Calculated properties

Crystal  Space group  Case  Theory  Remark  Surface energy per unit area [J/m²]
Ac3PtGe2  Pnma  (102) surface  DFT-r2SCAN  -  0.8
Cr3Si-type Mo3Sn  -  (100) surface plane, alternative termination  DFT-r2SCAN  -  2.3
cubic PtHg4  Im-3m  (110) surface plane  DFT-PBE  -  0.5
Ba2ScSbO6  Fm-3m  (100) surface  DFT-r2SCAN  -  1.2
tetragonal YPdAs  P4/nmm  (111) surface plane  r2SCAN+rVV10  -  1.3
elpasolite caesium silver bismuth chloride  -  (110) surface plane  vdW-DF3-opt2  -  0.3
hexagonal ThAuGe  P6_3/mmc  (10-13) surface plane  r2SCAN+rVV10  -  1.5
PdAgH  P4/mmm  (101) surface, another cut  DFT-r2SCAN  -  0.9
trigonal Ni2GaBi2  P-3m1  (0001) surface plane, NM calculation  DFT-r2SCAN  -  0.1
cubic GeSi10N12  I-43m  (211) surface plane  DFT-r2SCAN  may be polar  2.7
Cs2S  Fm-3m  (331) surface  r2SCAN+rVV10  -  0.3
rhombohedral KYTh3As5  R3m  (0001) surface plane  DFT-r2SCAN  -  0.5
AcInSi  Imma  (013) surface  DFT-r2SCAN  -  0.8
rhombohedral Au3P2  R-3m  (02-21) surface plane  DFT-r2SCAN  -  0.9
orthorhombic LaIrSi2  Cmcm  (021) surface plane  DFT-r2SCAN  -  1.5
AcPaO4  Cmc21  (110) surface  r2SCAN+rVV10  -  1.2
orthorhombic K2Li5Pt10  Amm2  (100) surface plane, alternative termination  DFT-PBE  -  0.6
trigonal Ni2In2Ga  P-3m1  (11-20) surface plane, NM calculation  DFT-r2SCAN  -  1.2
tetragonal Ba2ZnAsN  P4/mmm  (111) surface plane  r2SCAN+rVV10  perhaps lowered by a distortion  0.5
orthorhombic NaNdTi2O6  Pmn2_1  (110) surface plane  DFT-r2SCAN  -  1.2
cubic Ra2PdAg  Fm-3m  (311) surface plane  r2SCAN+rVV10  perhaps lowered by a distortion  0.6
tetragonal ScZr3  I4/mmm  (101) surface plane  DFT-PBE  -  1.5
tetragonal Y2Hf2HO  P-4m2  (001) surface plane  DFT-PBE  -  1.1
antifluorite dipotassium hexachloroplatinate  -  (331) surface plane  r2SCAN+rVV10  -  0.2